Computed values

Within r²SCAN, MgZr2Au2 [P4/mbm] is found to have a magnesium electric field gradient (Vzz) of 0.87 ×10²¹ V/m², a η of the EFG at Mg of 0.00, a size of the Mg NMR quadrupolar coupling CQ of 4.18 MHz, a Mg NQR frequency ν_NQR (highest line) of 1.25 MHz, a zirconium electric field gradient (Vzz) of 6.33 ×10²¹ V/m² and a η of the EFG at Zr of 0.47. Within r²SCAN, Sc3Pd3Ge2Si [P-62m] is found to have a scandium electric field gradient (Vzz) of -0.58 ×10²¹ V/m², a η of the EFG at Sc of 0.71, a size of the Sc NMR quadrupolar coupling CQ of 3.11 MHz, a Sc NQR frequency ν_NQR (highest line) of 0.631 MHz, a palladium electric field gradient (Vzz) of 2.97 ×10²¹ V/m² and a η of the EFG at Pd of 0.54. B₃Cu₂Ir₃Ru [No. 38] was studied in r²SCAN, where its Ru 4d partial density of states at the Fermi level per eV per Ru atom equals 1.12, its Ir 5d partial density of states at the Fermi level per eV per Ir atom equals 0.59, its Cu 3d partial density of states at the Fermi level per eV per Cu atom equals 0.15 and its B 2p partial density of states at the Fermi level per eV per B atom equals 0.10. Within r²SCAN, B₆NbTi₄ [No. 65] is found to have a reflectivity at 450 nm of 47 %, a reflectivity at 550 nm of 50 %, a reflectivity at 633 nm of 52 % and a reflectivity at 650 nm of 52 %. Within r2SCAN+rVV10 shifted to the HSE06 gap, Rb3K3CdBr8 [R-3m] is found to have a threshold energy for direct absorption of 1 per micrometer of 4.78 eV, a computed absorption threshold measured from the band-gap energy of 0.15 eV, a threshold energy for direct absorption of 10 per micrometer of 5.36 eV, an optical absorption coefficient for vertical transitions at a wavelength of 589 nm of 0.00 per μm and a limiting efficiency of a 0.5-micrometre-thick solar cell based on the direct absorption spectrum of 0.0 %. Within r²SCAN, GaPd₂Sr₂ [No. 71] is found to have an average net Bader charge per Sr atom of 1.30 e, an average net Bader charge per Pd atom of -1.15 e and an average net Bader charge per Ga atom of -0.30 e. C₁₁H₁₁N₃O [No. 2] was studied in HSE, where its computed band gap equals 4.56 eV. Nd(NH₂SO₃)₃·2H₂O [No. 2] was studied in r2SCAN+rVV10, where its shear modulus of elasticity equals 16.6 GPa, its elastic modulus equals 42.0 GPa, its Poisson ratio (ν) equals 0.26, its volumetric mass density equals 2.78 g/cm^3, its bulk modulus B equals 26.8 GPa and its universal anisotropy factor AU equals 1.2.